DFT results

the Au-Ag compound Au2Ag (space group I4/mmm, No. 139) was studied in SevenNet-0 (machine-learned potential), where its cell volume per atom equals 18.1 Å³ per atom.
Within PBEsol, a neutral vacancy on the cobalt sublattice (VCo) in Sr3CoIrO6 (strontium cobalt iridium oxide) (space group R-3c, No. 167) (supercell size: 44 atoms) (remark: doubtful: the run may have ended in a false, metastable or unconverged electronic or spin state) is found to have a D(E) averaged from about 0.4 eV below to about 0.4 eV above E_F of 0.533 states/eV per atom, a spin polarisation of the electronic states near the Fermi level of -43.00 %, a M_tot per cell of 14.5 μB and a largest on-site spin moment of 2.630 μB.